GeSb2Te4 (space group R3m)
functional: r²SCAN+rVV10
ρ_calc: 6.30 g/cm³
signed distance to the hull of all other phases (positive above): 15 meV per atom
E_coh: 2.91 eV/atom
experiment: GeSb2Te4 (stable, layered, R-3m): density 6.467 g/cm³ (calculated from lattice parameters)

SnCu8 (space group I4/mmm)
functional: r²SCAN+rVV10
ρ_calc: 9.32 g/cm³
signed distance to the hull of all other phases (positive above): 34 meV per atom
E_coh: 4.03 eV/atom
total density of states (TDOS) at E_F: 0.29 per eV per atom

AlTa2ZrC2 (space group P63/mmc)
functional: r²SCAN
ρ_calc: 10.02 g/cm³
signed distance to the hull of all other phases (positive above): 6 meV per atom
E_coh: 7.48 eV/atom
total density of states (TDOS) at E_F: 0.24 per eV per atom

BaAl2O7B2 (space group R32)
functional: r²SCAN
ρ_calc: 3.02 g/cm³
signed distance to the hull of all other phases (positive above): 18 meV per atom
E_coh: 6.52 eV/atom

RhMg2 (space group I4/mmm)
functional: r²SCAN+rVV10
ρ_calc: 5.02 g/cm³
signed distance to the hull of all other phases (positive above): -28 meV per atom
E_coh: 3.55 eV/atom
total density of states (TDOS) at E_F: 0.30 per eV per atom

ZrTi2Ge (space group Cmcm)
functional: r²SCAN+rVV10
ρ_calc: 6.02 g/cm³
signed distance to the hull of all other phases (positive above): 5 meV per atom
E_coh: 5.60 eV/atom
total density of states (TDOS) at E_F: 0.68 per eV per atom

IrFeSb4C6O6F26 (space group P1)
functional: r²SCAN+rVV10
ρ_calc: 3.51 g/cm³
signed distance to the hull of all other phases (positive above): 173 meV per atom
E_coh: 4.40 eV/atom

IrHf35 (space group P-6m2), without spin polarization
functional: r²SCAN
ρ_calc: 13.49 g/cm³
E_coh: 6.39 eV/atom
total density of states (TDOS) at E_F: 0.752 per eV per atom

Bi4CsSe7 (space group C2/m)
functional: r²SCAN
ρ_calc: 6.07 g/cm³
signed distance to the hull of all other phases (positive above): 17 meV per atom
E_coh: 2.87 eV/atom

UNa3Te4 (space group P2/c)
functional: r²SCAN
ρ_calc: 5.24 g/cm³
signed distance to the hull of all other phases (positive above): 22 meV per atom
E_coh: 3.30 eV/atom

Hg4SeS3 (space group Pmn21)
functional: r²SCAN+rVV10
ρ_calc: 7.68 g/cm³
signed distance to the hull of all other phases (positive above): 42 meV per atom
E_coh: 2.07 eV/atom
total density of states (TDOS) at E_F: 0.00 per eV per atom

Pd3SrO4 (space group Pm-3n)
functional: r²SCAN
ρ_calc: 7.83 g/cm³
signed distance to the hull of all other phases (positive above): -87 meV per atom
E_coh: 4.49 eV/atom
total density of states (TDOS) at E_F: 0.14 per eV per atom

GaBiTeO6 (space group P321)
functional: r²SCAN
ρ_calc: 7.37 g/cm³
E_coh: 4.15 eV/atom

SnNi (space group P63/mmc)
functional: r²SCAN
ρ_calc: 8.67 g/cm³
E_coh: 4.17 eV/atom
total density of states (TDOS) at E_F: 0.481 per eV per atom

Cu2MgSiS4 (space group Pmn21)
functional: r²SCAN+rVV10
ρ_calc: 3.46 g/cm³
signed distance to the hull of all other phases (positive above): 9 meV per atom
E_coh: 4.25 eV/atom
experiment: density 3.392 g/cm³ (orthorhombic, from X-ray cell)

Ag2LaSi2 (space group I4/mmm)
functional: PBEsol
ρ_calc: 7.15 g/cm³
signed distance to the hull of all other phases (positive above): -39 meV per atom
total density of states (TDOS) at E_F: 0.27 per eV per atom

rock-salt ZrN (space group Fm-3m), without spin polarization
functional: r²SCAN
ρ_calc: 7.25 g/cm³
E_coh: 7.17 eV/atom
total density of states (TDOS) at E_F: 0.324 per eV per atom
experiment: ZrN (NaCl type, Fm-3m): cohesive energy 7.52 eV per atom; ZrN (fcc, Fm-3m): density 7.09 g/cm³

TiCuNaS3 (space group Pnma)
functional: r²SCAN+rVV10
ρ_calc: 3.55 g/cm³
signed distance to the hull of all other phases (positive above): -29 meV per atom
E_coh: 4.49 eV/atom

MgNi3C (space group Pm-3m)
functional: PBEsol
ρ_calc: 6.57 g/cm³
signed distance to the hull of all other phases (positive above): 45 meV per atom
total density of states (TDOS) at E_F: 1.07 per eV per atom

Ca4Zr4Ge7O24(CO4) (space group P1)
functional: HSE06
ρ_calc: 4.33 g/cm³
signed distance to the hull of all other phases (positive above): 55 meV per atom

TiSmGe (space group I4/mmm)
functional: r²SCAN
ρ_calc: 6.80 g/cm³
total density of states (TDOS) at E_F: 0.41 per eV per atom

cubic PbTiO3 (space group Pm-3m)
functional: r²SCAN
ρ_calc: 8.26 g/cm³
signed distance to the hull of all other phases (positive above): 30 meV per atom
E_coh: 5.72 eV/atom
experiment: PbTiO3 (P4mm): density 7.9 g/cm³ (single crystal)

InHg2CuSe4 (space group I-42m)
functional: r²SCAN
ρ_calc: 6.89 g/cm³
signed distance to the hull of all other phases (positive above): 2 meV per atom
E_coh: 2.57 eV/atom

GaNaCs2P2 (space group Ibam)
functional: r²SCAN
ρ_calc: 3.95 g/cm³
signed distance to the hull of all other phases (positive above): -33 meV per atom
E_coh: 2.61 eV/atom
experiment: GaNaCs2P2 (phase not stated): density 4.01 g/cm³ (orthorhombic, X-ray density)

TaScN2 (space group P63/mmc)
functional: r²SCAN
ρ_calc: 9.83 g/cm³
signed distance to the hull of all other phases (positive above): -77 meV per atom
E_coh: 7.26 eV/atom

Y3CuO6 (space group Ia-3)
functional: r²SCAN
ρ_calc: 5.17 g/cm³
signed distance to the hull of all other phases (positive above): 181 meV per atom
E_coh: 6.24 eV/atom

Ga4ZnSb4Te (space group R3m)
functional: r²SCAN
ρ_calc: 5.52 g/cm³
signed distance to the hull of all other phases (positive above): 13 meV per atom
E_coh: 2.81 eV/atom

Mo2MgO4 (space group I-4m2)
functional: r²SCAN
ρ_calc: 6.23 g/cm³
signed distance to the hull of all other phases (positive above): 154 meV per atom
E_coh: 5.58 eV/atom

Bi2Ca3Sb (space group P63/mcm)
functional: r²SCAN+rVV10
ρ_calc: 5.45 g/cm³
signed distance to the hull of all other phases (positive above): 11 meV per atom
E_coh: 3.41 eV/atom
total density of states (TDOS) at E_F: 0.27 per eV per atom

tetragonal LaSeF
functional: r²SCAN
ρ_calc: 6.35 g/cm³
signed distance to the hull of all other phases (positive above): 8 meV per atom
E_coh: 5.78 eV/atom

orthorhombic HfCaO3
functional: r²SCAN
ρ_calc: 6.99 g/cm³
signed distance to the hull of all other phases (positive above): -38 meV per atom
E_coh: 7.07 eV/atom

Hg3Se2S (space group Cc)
functional: r²SCAN+rVV10
ρ_calc: 7.88 g/cm³
signed distance to the hull of all other phases (positive above): 32 meV per atom
E_coh: 2.00 eV/atom
total density of states (TDOS) at E_F: 0.01 per eV per atom